According to r²SCAN+rVV10, charge-compensated Sc-doped HfO2, space group Pbcn (No. 60), 6.25% cation-site doping, 1.56% of O sites vacant (film constrained in plane to the (001) net of the polar phase, biaxially strained by -1%, own lowest-energy orientation, alloy modeled by one Hf30Sc2O63 SQS) has an average Bader charge per Sc atom of 2.12 e, an average Bader charge per Hf atom of 2.73 e and an average Bader charge per O atom of -1.37 e.